We ran HSE06 hybrid DFT on a neutral As antisite on the P site in CaNi4AsP2 (P4/mmm) (32-atom supercell, elemental reference states) (remark: doubtful: it includes the strain energy of another functional's geometry) and found that its ΔE_f is 0.40 eV. We ran r2SCAN meta-GGA on a neutral missing Y atom (14-fold site) in intermetallic Y3Au2Ag (P4/mmm) (24-atom supercell, elemental reference states) and found that its ΔE_f is 2.35 eV.